formula  space group  case  functional  remark  ionization potential [eV]
NaYTl2Cl6 (10-10)  R-3  8.7-Å-thick slab  HISS  -  7.42
PbSnO3  R-3  (11-20) surface, 8.2 Å film  GGA-PBEsol  -  6.23
CsAlH2 (100)  Cmcm  11.9-Å-thick slab  GGA-PBEsol  -  2.27
Fr2MgF4 (100)  I4/mmm  6.3-Å-thick slab  r²SCAN  -  5.85
TlIn4I5 (100)  Immm  4.8-Å-thick slab  HSE  -  5.66
BeH2 (110)  I-42d  11.1-Å-thick slab  r²SCAN  -  7.89
Sr3SiO  Pnma  (100) surface, 7.1 Å film  GGA-PBEsol  -  1.97
Hg2ZnSe3 (11-20)  P3m1  8.4-Å-thick slab  r²SCAN  -  5.71
NiCl2  P6_3mc  two-dimensional (2D) nanosheet, thickness of 2 layers  HSE  -  8.04
MgTiN2 (11-20)  R-3m  13.5-Å-thick slab  HISS  -  4.88
Gd2O2Te (101)  I4/mmm  3.7-Å-thick slab  HSE  -  3.83
CsKSiH6 (110)  F-43m  8.6-Å-thick slab  HSE  -  4.91
ordered Ba0.5Ca0.5As (11-20)  P-6m2  14.2-Å-thick slab  HSE  -  2.95
MgPb4S2Se3 (11-20)  R3m  4.2-Å-thick slab  r2SCAN+rVV10  doubtful: the cells may differ in a second way, such as a distortion that only some of them made, so their differences needn't come from the stated change  5.23
KGdTe2 (10-10)  R-3m  7.7-Å-thick slab  HSE  -  4.82
Tl2O2ClBr  Pmm2  two-dimensional (2D) nanosheet, thickness of 3 layers  MS1  doubtful  7.58